Calculations on PbGe2As2 (R-3m) with r2SCAN, from the Fermi surface yield a mean plasma frequency in r2SCAN of 5.54 eV.